{"formula": "Tl4NaBr3I2", "sg": "C2/m, no. 12", "xc": "HSE06", "theoretical band gap [eV]": 3.30}